Within r²SCAN+D4, a 2D sheet of Sb2S3 (antimony trisulfide) is found to have a conduction band minimum below the vacuum level of 4.08 eV.

The point defect Si(Sn) in Ca4ZnSn2 in R-3m, no. 166 (1/8 substitution) was studied in DFT (r2SCAN), where its unit-cell parameter a equals 5.304 Å, its c-axis lattice parameter equals 25.93 Å, its mean dopant–neighbour distance over the 8 closest atoms equals 3.152 Å and its atomic volume change ΔΩ/Ω0 equals -1.730 %.

Within r²SCAN+rVV10, Sr4MnRe3Si4 in I-42m, no. 121 (remark: not the ground state) is found to have a formation energy per atom of -0.30 eV per atom.

Within DFT (LDA), the point defect Co(Cu) in La3Cu4Al4 in I-42m, no. 121 (1/12 substitution) is found to have an electronic DOS in a window of about ±0.4 eV centered on the Fermi energy of 0.641 states/eV per atom.

The point defect Vac(Ga)^{0} (site 1 of 3) in Sr2Au3Ga4Bi in P-4m2, no. 115 (pure-element reservoirs, 30-atom supercell) was studied in DFT-PBEsol (remark: doubtful: it relaxed to a cell whose proportions differ from the given one's by over 8%), where its ΔEf equals 1.49 eV.

GaAlSb2 in Pca21 was studied in hybrid DFT (HSE06) (remark: doubtful: it includes the strain energy of another functional's geometry), where its formation energy per atom equals -0.14 eV per atom.

Within hybrid DFT (HSE06), RbNaHgF6 in P312, no. 149 (remark: doubtful: the cell's symmetry or starting geometry may have kept it from a lower structure) is found to have an electronic DOS in a window of about ±0.2 eV centered on the Fermi energy of 1.177 states/eV per atom.

Within DFT (LDA), a sheet of Bi5SbS3Te6 in Cm (2 layers) (remark: doubtful) is found to have a VBM depth below vacuum of 5.04 eV.